## the a fault with a vector of about [0.43 -0.36 0.5], which began as the Al-rich antiphase boundary on (2 1 0) with displacement vector 1/2[1 -1 1] in CsCl-type IrAl
r²SCAN + Landauer transport results
remark: this method missed its lab check on pure metals' clean boundaries; it slid to another displacement vector as it relaxed
specific resistance: 4.61 fΩ m²
mean electron reflection probability: 59.0 %
Landauer conductance per area: 0.1280 ×10¹⁵ S/m²

## Bi_4 on clean tetragonal W2N(001) (β-Mo2N structure), most stable structure located, not reacted with the substrate
DFT-PBEsol results
remark: the same calculation in r2SCAN+rVV10 missed its lab check; the surface is metastable, as it has a lower form
binding energy per atom against isolated adatoms (positive if bound): -0.54 eV
energy to detach one atom as an isolated adatom: -0.47 eV
binding energy per atom against free atoms (positive if bound): 4.26 eV

## (10-14) surface of NiCl2, reaction Ni(OiPr)* + Cl* + iPrOH(g) → Ni(OiPr)2* + HCl(g) at a top Ni atom (originally bonded to 5 Cl), surface unit cell of 1.44 nm²
r²SCAN+rVV10 results
remark: not checked against measurements
reaction energy of the ligand's uptake: 0.72 eV

## single K atom on suspended single-layer 1T-HfSe2 with one V_Se in the top face
rev-vdW-DF2 on r²SCAN+rVV10 geometries results
remark: the same calculation in r2SCAN+rVV10 missed its lab check; a site away from the opening is lower
binding energy (at its deepest site, against the free atom, positive if bound): 2.19 eV
energy relative to an adatom on the pristine sheet (at its deepest site): 0.31 eV

## reaction AlH2(EtCp)* → AlH(EtCp)* + H* on Al-terminated RuAl(100)
rev-vdW-DF2 results
Al-H distance in the transition state (breaking bond): 2.76 Å
magnitude of the transition state's imaginary frequency (rigid slab): 48 cm-1
net Bader charge on the adsorbate in the transition state: -1.42 e
zero-point correction to the forward barrier: -0.05 eV

## bare Ru(0001), reaction Ru(tmm)(CO)3 → C7H5O3Ru* + H* (by C-H scission; Ru(tmm)(CO)3 = tricarbonyl(trimethylenemethane)ruthenium) at a full inhibitor layer of 1,2,4-triazole (bound by triazole → C2H3N3*; 3.8 per nm²), 1.57 nm² cell, gas at 10 Pa
transition-state theory on r²SCAN+rVV10 results
remark: not checked against measurements; with estimated vibrations
Arrhenius activation energy of the reaction from the adsorbed state (250 °C): 1.02 eV
log10 of the prefactor of the reaction from the adsorbed state in s⁻¹ (250 °C): 12.5
log10 of the rate constant of the reaction from the adsorbed state in s⁻¹ (250 °C): 2.6
log10 of the reverse rate constant in s⁻¹ (250 °C): 5.8
log10 of the reaction probability per collision (250 °C): -9.0

## C-substituted Si3Ge (P-4m2, 6.25% of Ge atoms replaced, dopant density 7.5×10²⁰ cm⁻³), atomically ordered alloy, neutral dopants on a regular lattice, r2SCAN cell of the dopant-free crystal, SOC off
DFT-r2SCAN results
remark: not checked against measurements
shift of the valence band edge on doping (aligned at the host's cores): -0.024 eV
spectral weight kept by the valence band edge: 95 %
share of the valence band edge on C: 1.6 %
shift of the conduction band edge on doping (aligned at the host's cores): 0.010 eV
spectral weight kept by the conduction band edge: 94 %
share of the conduction band edge on C: 1.4 %

## isolated neutral Be–Ga diatomic system, state: lowest found, energy reference: free atoms
scalar-relativistic LDA results
remark: not checked against measurements
interaction energy (0.8 Å apart): 58.07 eV
interaction energy (0.9 Å apart): 37.59 eV
interaction energy (1 Å apart): 25.15 eV
interaction energy (1.1 Å apart): 17.05 eV
interaction energy (1.2 Å apart): 11.49 eV
interaction energy (1.3 Å apart): 7.586 eV

## low-density a-InGaZnO4 model with ρ = 5.24 g·cm⁻³, H on metal at an O vacancy holding one H (charge +1)
DFT-r2SCAN results
remark: such values missed their lab check, which had only other elements; a learned potential made the glass; some sites aren't minima in HSE06; some sites include a lasting rearrangement of the glass
size of the quadrupole coupling C_Q of ²H (mean over 24 sites): 0.068 MHz
size of the quadrupole coupling C_Q of ²H (lowest of 24 sites): 0.044 MHz
size of the quadrupole coupling C_Q of ²H (highest of 24 sites): 0.094 MHz
scatter (1σ) of the size of the quadrupole coupling C_Q of ²H (over 24 sites): 0.014 MHz
size of the quadrupole coupling C_Q of ²H (mean over the 4 sites where it's bonded to 1 Ga): 0.073 MHz
size of the quadrupole coupling C_Q of ²H (mean over the 3 sites where it's bonded to 2 Ga): 0.073 MHz

## reaction cyclo[CH2CHCHCHCHCH]* → C6H6* + H* on Si-terminated tetragonal WSi2(112)
harmonic transition-state theory on optB88-vdW//rev-vdW-DF2 results
remark: the same calculation in rev-vdW-DF2 missed its lab check on barriers
log10 of the forward rate constant in s⁻¹ (200 °C): 7.0
log10 of the forward rate constant in s⁻¹ (300 °C): 8.3
log10 of the forward rate constant in s⁻¹ (400 °C): 9.3
log10 of the backward rate constant in s⁻¹ (300 °C, per site at unit coverages): 4.5

## TiN(001)/a-Ta2O5/TiN(001) stack with an interstitial H, interface #1, 1.1 Å from the electrode's outermost atomic layer, 8.6×10¹³/cm²
DFT-HSE06 results
remark: one site in one model; not checked against measurements
formation energy at the electrode's Fermi level (against H2 molecules): 0.45 eV

## amorphous In-Ga-Zn oxide (In:Ga:Zn = 2:2:1), In atom (neighbours O at 2.12, 2.16, 2.21, 2.41, 2.50 and 2.55 Å; H at 1.92 Å; nearest metal Ga at 2.97 Å; 1.92 Å from the defect) at interstitial H (charge -1; as H on metal; nearest metals In at 1.9 Å, In at 2.0 Å, Ga at 2.8 Å, Ga at 3.0 Å and In at 3.3 Å)
HSE06 on r²SCAN geometries results
remark: such values missed their lab check, which had only other elements; a learned potential made the glass; usually not the lowest form at this charge
quadrupole coupling C_Q of ¹¹⁵In: 321 MHz
field-gradient asymmetry η: 0.11

## reaction Ti(N(CH3)2)Cp(NH)* → Ti(N(CH3)2)(Cp)* + NH* on N/Ti-terminated TiN(100)
r²SCAN+rVV10//rev-vdW-DF2 results
remark: this method puts whole depositions too far uphill
reaction energy (each species adsorbed separately): 1.97 eV

## EtOH adsorbed on bare monoclinic HfO2(001), adsorbed without dissociation, 0.95/nm²
RPA+rSE@PBEsol//r²SCAN+rVV10 results
remark: not checked against measurements; the surface is metastable, as it has a lower form; at best metastable, as a reacted form is lower in r2SCAN+rVV10
adsorption energy (negative if bound): -1.90 eV

## short-circuited TaN(111)/GaN(0001)/TaN(111) capacitor with a wurtzite film and Ta-terminated electrodes, 8 cation planes thick, rock-salt TaN strained to fit the film, single domain, planes counted from the interface that the polarization points away from
r²SCAN+rVV10 results
remark: not checked against measurements; an interface reacted
density of states at the Fermi level in cation plane 1: 0.030 per eV per cation
density of states at the Fermi level in cation plane 2: 0.0027 per eV per cation
density of states at the Fermi level in cation plane 3: 0.00061 per eV per cation
density of states at the Fermi level in cation plane 4: 0.00029 per eV per cation
density of states at the Fermi level in cation plane 5: 0.00096 per eV per cation
density of states at the Fermi level in cation plane 6: 0.0047 per eV per cation

## Cl atom loss from gaseous AlCl(PH3) to form Al(PH3)
ωB97M-V//ωB97X-D3(BJ) results
remark: not checked against measurements
bond dissociation energy at 0 K: 5.15 eV

## vitreous Si3N4, reaction Si-N + NH3 → Si-NH2 + H-N of one molecule with one Si-N bond, breaking one 1.8 Å bond, chosen for its low saddle-point energy, between an attacked Si with 4 N ligands and a leaving N linking 3 Si at 114° and 115° to the bond
PBE0-D3(BJ) on r²SCAN+rVV10 geometries results
remark: a learned potential made the glass; the attacked bond doesn't fully break
computed gap of the cell at Γ (at the transition state): 5.01 eV
computed gap of the cell at Γ (in the product): 5.09 eV

## alpha-GaN, In_Ga–H_i, charge state +1, Cs symmetry
HSE06 at r²SCAN's lattice results
bond length H-N (at the defect): 1.027 Å
distance H···N (to the nearest acceptor that the defect's H faces): 2.23 Å

## bare rutile SnO2(110), ordered monolayer of the thiol C8H18S (R-SH → RS* + H*, R = octyl, H* on a surface anion)
r²SCAN+rVV10 on rev-vdW-DF2 geometries results
remark: this kind of calculation missed its lab check; sensitive to the slab's thickness; at one density or more, the slab's gap closes, so charge may pass between its sides
packing density with the lowest energy per molecule (out of 2.33, 3.11 and 4.66): 2.33 molecules/nm²

## H2O2-induced Ge–N bond breaking without O–O dissociation at an oxidized germanium nitride surface in water (cluster model: Ge(OH)3-NHGe(OH)3), 3 extra explicit H2O, [etchant] = 1 M, associative pathway
ωB97M-V/SMD//B3LYP-D4 results
remark: this method missed its lab check
Gibbs energy of the reactant complex relative to the separated reactants (25 °C): 11.6 kJ/mol
Gibbs energy of the first intermediate relative to the separated reactants (adduct, 25 °C): 54.6 kJ/mol
Gibbs energy of the second transition state relative to the separated reactants (H transfer, 25 °C): 57.7 kJ/mol
Gibbs energy of the second intermediate relative to the separated reactants (adduct, 25 °C): 8.9 kJ/mol
Gibbs energy of the third transition state relative to the separated reactants (Ge-N breaks, 25 °C): 30.4 kJ/mol
Gibbs energy of the product complex relative to the separated reactants (25 °C): 10.5 kJ/mol

## Al2Ti [Cmmm], interstitial Ti, with the a axis shorter than b
PBEsol + defect scattering theory results
remark: not checked against measurements
residual resistivity in the dilute limit (averaged over directions): 49.8 μΩ cm per at.%

## non-crystalline In–Ga–Zn oxide with [In]:[Ga]:[Zn] = 2:1:1, Ga atom (bonded to 4 O; 2.56 Å from the defect) at an O vacancy (charge +2; the missing O was bonded to 1 In and 2 Ga; nearest metals Ga at 2.3 Å, In at 2.5 Å, Ga at 2.6 Å, In at 3.1 Å and In at 3.6 Å)
DFT-r2SCAN results
remark: not checked against measurements; a learned potential made the glass; without the cell's charged background, about 0.2 eV higher per unit of positive charge; with the core hole its sign may differ
initial-state Ga 1s binding-energy shift (relative to its element's mean in the defect-free film): -0.46 eV
initial-state Ga 1s binding-energy shift (relative to the same atom without the defect): -0.24 eV

## a-InZnO (In:Zn = 1:3), O atom (of a hydroxyl; neighbours Zn at 1.96 Å (which has 4 O), Zn at 2.10 Å (5 O), Zn at 2.13 Å (4 O); H at 0.981 Å; 0.98 Å from the defect) at interstitial H (charge +1; as a hydroxyl; nearest metals Zn at 2.5 Å, Zn at 2.5 Å, Zn at 2.6 Å, Zn at 2.6 Å and Zn at 2.6 Å)
HSE06 ΔSCF on r²SCAN geometries results
remark: a learned potential made the glass; includes a lasting rearrangement of the glass; without the cell's charged background, about 0.2 eV higher per unit of positive charge
core-level O 1s binding-energy shift (relative to its element's mean in the defect-free film): 1.53 eV

## bare WC(0001), ending in W, etch step CH3F(g) → CH2 (on 3 W) + F (on 1 W) + H (on 3 W) (CH3F breaking its C-F bond), surface unit cell of 0.88 nm²
r²SCAN+rVV10 results
remark: the saddle may be that of another motion
F-C distance at the transition state (a bond that the reaction breaks): 1.45 Å
lower bound on the transition state's imaginary frequency: 1091 cm-1

## interstitial Ir in a-SiCN:H with 39 at.% H, net charge 0, mean of per-cell minimum-energy sites
PBEsol on r²SCAN geometries results
remark: not checked against measurements; the glass is a bond-switching model
solution energy (against bulk Ir): 1.89 eV
solution energy (against a free Ir atom): -6.49 eV

## the gas-phase reaction Hf(MeCp)2Me(OMe) + NH3 → Hf(MeCp)2Me(NH2) + MeOH
transition-state theory on ωB97M(2)//ωB97M-V results
remark: not checked against measurements; the barrier from the reactants' complex may be much higher
log10 of the rate per molecule in s⁻¹ under 100 Pa of the co-reactant (200 °C): -7.4
log10 of the rate per molecule in s⁻¹ under 100 Pa of the co-reactant (300 °C): -5.9
log10 of the rate per molecule in s⁻¹ under 100 Pa of the co-reactant (400 °C): -4.8

## third transition state in the aqueous cleavage of the Ti-O bond of Ti(OH)3-OSi(OH)3 (a cluster model of a silicate of Ti) by HCl, 3 further explicit waters, etchant at 1 mol/L, its parts already together, a path on which the metal first binds the new group; at this point: Ti-O breaks
B3LYP-D4/C-PCM results
Ti-O distance (bond to the leaving group): 2.844 Å
magnitude of the imaginary frequency: 78 cm-1

## hydroxylated (0001) surface of wurtzite ZnO with 5.6 bridging OH groups per nm², surface Zn atom (bonded to 4 O; 1.3 Å below the adsorbate-free surface's top heavy atom; one of 2 alike) beside intact adsorbed MeOH, 0.92 nm⁻² coverage
PBEsol ΔSCF on r²SCAN+rVV10 geometries results
remark: the slab has an unscreened polarization field; the slab's own field lowers the top's lines by roughly 0.2 eV against the substrate's; its calibration, in a metal, may not carry over; a bond of the surface opens
core-level Zn 2p3/2 binding energy (from the vacuum level of the adsorbate-free surface, calibrated to one measured line): 1024.32 eV

## YCo2B2 [I4/mmm]
r²SCAN with spin–orbit coupling results
remark: not checked against measurements
squared Drude plasma energy (along a): 15.3 eV²
squared Drude plasma energy (along c): 25.8 eV²

## Hf0.5Zr0.5O2 (polar orthorhombic, Pca2_1) co-doped with La on 6.25% and Ti on 3.12% of cation sites, with charge-compensating vacancies on 1.56% of the O sublattice, zero stress, single Zr15Hf14La2TiO63 SQS, lowest-energy unconstrained switching path found, 32 f.u. reversed
DFT-r2SCAN results
remark: not checked against measurements
switching barrier: 21.0 meV per formula unit

## B1-phase AlN with Mg occupying 4.17% and Si occupying 4.17% of cation sites, fully relaxed Al44Mg2Si2N48 supercell, one special quasi-random structure
r²SCAN+rVV10 results
volume per cation site: 16.46 Å³

## L12 Pd3Sn [Pm-3m], r2SCAN structure
r²SCAN with spin–orbit coupling + Boltzmann transport with a constant mean free path results
remark: the same calculation in r2SCAN missed its lab check
apparent carrier density from the size of the mean Hall coefficient at 295 K: 0.142 ×10²² cm⁻³
Hall mobility at 295 K per nm of mean free path: 9.56 cm²/(V s)